First-principles data

crystal	space group	case	theory	remark	result
the reaction H2O* → OH* + H* on Ru(0001) precovered with 1.3 hfac per nm²	-	1.59 nm² cell, hfac: hexafluoroacetylacetonate	harmonic transition-state theory on optB88-vdW//rev-vdW-DF2	the same calculation in rev-vdW-DF2 missed its lab check on clean surfaces' barriers; the barrier may be too high, as the path starts above the reactants' lowest state	log₁₀ of the forward rate constant kf (s⁻¹) at 200 °C 0.9; log₁₀ of the forward rate constant kf (s⁻¹) at 300 °C 3.2; log₁₀ of the forward rate constant kf (s⁻¹) at 400 °C 4.8; log10 kb (s⁻¹ per site, unit coverages) at 300 °C 1.2
F/c-TaN(100) (cubic phase) with 5.2 F atoms nm⁻² adsorbed on the originally clean surface	-	reaction HF(g) → F(surface) + 1/2 H2(g), 0.77 nm² cell	RPBE//r2SCAN+rVV10	not checked against measurements; r2SCAN+rVV10's magnetism here may be an artefact; the starting surface has a lower form	average reaction energy from zero to this coverage -1.56 eV
Ni_6/β-Si₃N₄(101̄0), NH₂ density 4.5 nm⁻², NH density 4.5 nm⁻²	-	lowest form found, unreacted with the surface	HSE06+D3(BJ)//r2SCAN+rVV10	the same calculation in r2SCAN+rVV10 missed its lab check; an atom lies within the surface; the program warned about an electronic state	binding energy per atom relative to free atoms (positive = bound) 2.37 eV
hydroxylated α-cristobalite SiO₂(101) (single silanols, 4.9 OH/nm²)	-	band of the antisymmetric N-C stretch of CH3 bonded to N (3 modes per cell) at the reacting site after the step La-O-H* + Hf(NMe2)4 → La-O-Hf(NMe2)3* + HNMe2 (earlier: LaCp3 binds at O-H and loses Cp as CpH, then H2O replaces the grafted group's Cp with OH, releasing CpH (twice)), 1.6 nm² cell	rev-vdW-DF2	such values missed their lab check in r2SCAN+rVV10; other bonds also changed, which the equation doesn't show; the product may have lower forms	intensity-weighted mean harmonic frequency 1142 cm^-1
CHCHCHCC adsorbed on Ni-terminated δ-Ni₂Si(100) (axes b < a < c) precovered with 19.1 Si per nm²	-	1.05 nm² cell	rev-vdW-DF2	the surface itself rearranges; the layer rearranges into a lower form than its reference; an adsorbed state may be short-lived	total net Bader charge summed over the adsorbate atoms -4.12 e; work function change upon adsorption, ΔΦ -0.27 eV; harmonic ν_max of the adsorbate 3065 cm^-1
the product complex of the gas-phase ligand exchange SnCl2 + Al(N(CH3)2)3 → Sn(N(CH3)2)Cl + Al(N(CH3)2)2Cl	-	singlet	r2SCAN-D4//ωB97X-D3(BJ)	not checked against measurements	enthalpy at 298 K with respect to the infinitely separated reactants -218.7 kJ mol⁻¹
silicon carbide	P6₃mc, No. 186	P on C's site at the Si core of the Frank partial of vacancy type, 4H polytype, Burgers vector 1/4[0001], line along ⟨11-20⟩, fault plane (0001), lowest core structure found, one defect per 12.3 Å of line	r2SCAN	-	nearest-neighbor distance of P at the dislocation core, charge state +1 2.19 angstrom; net atomic charge of P at the dislocation core from Löwdin population analysis, charge state +1 -0.12 e; distance from the dislocation core center to the most stable site, q = +1 2.7 angstrom; excess Voronoi volume, in the undecorated dislocation core, of the lowest-energy site for defect charge +1 19.3 %
pristine TiC(100)	-	ordered monolayer of the thiol C6H6S (R-SH → RS* + ½ H2, R = phenyl), 4.29 molecules per nm², 2 per cell	BEEF-vdW on rev-vdW-DF2 geometries	this kind of calculation missed its lab check; such changes were mostly too negative	work function change upon coating -0.64 eV